Simulation summary

## Ba1 Ca2 S3 (Immm)
N12 results
ΔH_f: -1.92 eV per atom

## Nb1 Ta2 W5 (Pmm2)
r2SCAN+SOC results
ΔH_f: 0.09 eV per atom

## Cd1 Cu2 S2 Se2 Si1 (Fmm2)
r2SCAN meta-GGA results
ΔH_f: -0.56 eV per atom

## Al1 Sn1 V6 (Amm2)
HSE06 hybrid DFT results
remark: doubtful: it includes the strain energy of another functional's geometry
ΔH_f: -0.20 eV per atom

## ScAgPb (F-43m)
DFT (PBEsol) results
ΔH_f: -0.29 eV per atom

## Au2 Sc3 Zn1 (P4/mmm)
DFT (PBEsol) results
ΔH_f: -0.69 eV per atom

## Ga1 La2 Pt1 (Amm2)
r2SCAN meta-GGA results
ΔH_f: -0.93 eV per atom

## Al1 As2 In3 P1 Sb1 (Cm)
r2SCAN meta-GGA results
ΔH_f: -0.36 eV per atom

## Bi2 Cs1 Mg2 Rb1 (P4mm)
r2SCAN meta-GGA results
ΔH_f: -0.62 eV per atom

## La1 P1 Rh1 (P-6m2)
r2SCAN meta-GGA results
ΔH_f: -1.36 eV per atom

## Cu1 Rh1 (P4/nmm)
MS0 results
ΔH_f: 0.04 eV per atom

## Li2 Na1 Se9 (Imm2)
DFT (PBEsol) results
ΔH_f: -0.38 eV per atom